A neutral V_Co center (site 2 of 2) in Co2PdNi in I-4m2 (32-atom cell) was studied in PBEsol+DMFT, where its largest persistent d-electron local moment in the paramagnet equals 1.647 Bohr magnetons and its largest instantaneous d-electron local moment equals 1.881 Bohr magnetons. Within GGA-PBEsol, RuOsTe2Se2 in C2 is found to have a volume per atom of 20.5 Å3/atom. Within HSE06+D3(BJ), a P_S center (site 1 of 2) in ordered Hf0.75Zr0.25S0.5Se1.5 in P3m1 (1 in 8) (remark: doubtful: it includes the strain energy of another functional's geometry) is found to have a substitution energy E_sub of 3.00 eV. A thin film exposing the (11-20) face of RuCo2PtAl4 (about 8 Å thick ({110} on the underlying cubic axes)) was studied in r²SCAN, where its work function equals 4.91 eV. Within LDA, ordered Al0.25In0.75Se in Cm (remark: doubtful: it includes the strain energy of another functional's geometry) is found to have an enthalpy of formation of -0.53 eV per atom. Within HSE, a neutral Co-on-Ru antisite in Ti3MoRuCo in P4mm (24-atom cell) is found to have a density of states within about 0.4 eV of the Fermi energy of 0.532 states/eV per atom. Ti substituting for Cu in CuBS2 in I-42d (25% Ti) was studied in r²SCAN, where its lattice parameter along the a axis equals 5.126 angstrom, its unit-cell parameter c equals 8.837 angstrom, its avg. dopant–NN distance (4 neighbors) equals 2.394 angstrom and its relative change in volume per atom equals 3.173 %. Within LAK, a Pd_Ag center (site 2 of 4) in Ag9Ga2Sn in P4/mmm (1 in 18) (remark: doubtful: it includes the strain energy of another functional's geometry) is found to have a substitution energy E_sub of -0.81 eV.